[r²SCAN] ScNb3O9 [P21/m]: shear modulus = 57 GPa, Young's modulus = 152 GPa
[r²SCAN] rhombohedral ScTaN2 [R-3m]: shear modulus = 167 GPa, Young's modulus = 418 GPa
[r²SCAN] NbSi [Cmcm]: shear modulus = 107 GPa, Young's modulus = 272 GPa
[r²SCAN] orthorhombic HfZr9In2 [Pmmm]: shear modulus = 37 GPa, Young's modulus = 99 GPa